Calculated properties

We ran DFT-r2SCAN on an O atom (bonded to 1 In and 3 Zn; 3.36 Å from the defect) at an O vacancy (charge 0; the missing O was bonded to 2 In, 1 Ga and 1 Zn; nearest metals Zn at 1.8 Å, Ga at 1.9 Å, In at 2.6 Å, In at 2.6 Å and Ga at 3.3 Å) in a-InGaZnO4 (low density, 4.75 g/cc) (remark: not checked against measurements; a learned potential made the glass; with the core hole its sign may differ) and found that its initial-state ΔBE(O 1s) vs. the O mean in the defect-free film is -0.13 eV and its initial-state O 1s core-level binding energy shift relative to the same atom in the defect-free structure is 0.10 eV.